Computed values

DFT-LDA predicts that Sr$_{La}$ in rhombohedral LaGaO$_3$ (1-in-8 replacement) (remark: doubtful) has a total spin magnetic moment of the cell of 0.012 μ_B and a largest atomic spin magnetic moment of 0.001 μ_B.
optB88-vdW predicts that Ni$_{Cu}$ (site 3 of 3) in trigonal Mg$_3$IrCu$_2$ in P-3m1 (1-in-12 replacement) has a DOS near E$_F$ (about ±0.4 eV) of 0.346 states/eV per atom.
r2SCAN meta-GGA gives hexagonal LaPdGa in P-62m a lattice parameter a of 7.302 Å, a cell length c of 4.230 Å, a volumetric mass density of 8.036 g/cm^3, a mean nearest-neighbour distance of 2.854 Å and a minimum nearest-neighbour distance of 2.687 Å.
DFT (PBEsol) predicts that Mn$_{Zn}$ in cubic ZnO in F-43m (1-in-27 replacement) has a ΔE$_{sub}$ of 0.50 eV.